Calculated properties

* neutral VV center in 3C-SiC with Ge at the side site and Sn at the back site under (+2, +2, +1)% strain: r2SCAN energies of spin-polarised determinants singlet energy relative to the triplet 0.15 eV
* OV (q = 0) in 3C-SiC with one back C and strain components (+2%, +2%, −2%): r2SCAN with broken-symmetry determinants singlet energy relative to the triplet 0.10 eV
* NV⁻ colour centre with a pair of back-position Ge atoms in diamond strained by (−2, −2, +2)%: r2SCAN energies of spin-polarised determinants singlet energy relative to the triplet 0.23 eV